Computed values

| Crystal | Symmetry | System | Theory | Remark | E_f [eV atom⁻¹] |
|---|---|---|---|---|---|
| C3 Sn5 | P-43m | - | r2SCAN meta-GGA | - | 0.9 |
| C2 Ge1 Si1 | P3m1 | - | DFT (PBE) | doubtful: it includes the strain energy of another functional's geometry | 0.1 |
| S1 Sn3 Te2 | P-3m1 | P-3m1 ordering, 17% unlike pairs | r2SCAN meta-GGA | doubtful: it includes the strain energy of another functional's geometry | -0.3 |
| Hf1 Pt2 Se6 | P-3m1 | - | r2SCAN+rVV10 | doubtful: it includes the strain energy of another functional's geometry | -0.8 |
| spinel Y2CdSe4 | - | - | DFT (PBEsol) | - | -1.5 |
| Sb1 Se3 | P4/mmm | - | DFT (PBE) | - | 0.1 |
| AgAl7 | Pmmm | - | MACE-MPA-0 (machine-learned potential) | - | 0.0 |
| C2 Ge2 Nb5 Sn1 | R3m | - | PET-MAD-S 1.6 (machine-learned potential) | - | 0.2 |
| C2 Ge1 Mn6 Pb1 | P4/mmm | - | DFT (PBE) | - | 0.0 |
| Bi2 Li3 Na3 | P3m1 | - | RPBE | - | -0.4 |
| In2 S1 Se1 | P-6m2 | - | DFT-LDA | - | -0.5 |
| Ge1 O2 Sn1 | Pma2 | - | MACE-MPA-0 (machine-learned potential) | doubtful: it includes the strain energy of another functional's geometry | -1.3 |
| Hg1 Se6 Zn5 | Pm | - | r2SCAN meta-GGA | - | -0.7 |
| Co3 Si4 V2 | P-3m1 | - | r2SCAN meta-GGA | doubtful: it includes the strain energy of another functional's geometry | -0.3 |
| GaAl2N3 | Cm | Cm order with 50% unlike pairs | PBEsol+D3 | doubtful: it includes the strain energy of another functional's geometry | -1.4 |
| Na1 Rb5 Se3 | P-62m | - | vdW-DF-cx | - | -1.1 |